Formula & Theory & Remark & Log10 of the forward rate constant in s⁻¹ (200 °C) & Log10 of the forward rate constant in s⁻¹ (300 °C) & Log10 of the forward rate constant in s⁻¹ (400 °C) & Log10 of the backward rate constant in s⁻¹ (300 °C, per site at unit coverages) \\
\hline
B–O bond cleavage in adsorbed BO on Mo(110), leaving B* and O* & harmonic transition-state theory on rev-vdW-DF2 & this method missed its lab check on barriers & 2.0 & 3.9 & 5.3 & 2.0 \\
the reaction Ru(CH3NC(CH3)NCH2)* → Ru* + CH3NC(CH3)NCH2* on Ru(0001) & harmonic transition-state theory on r2SCAN+rVV10//rev-vdW-DF2 & the same calculation in rev-vdW-DF2 missed its lab check on barriers & 6.5 & 7.6 & 8.3 & 6.1 \\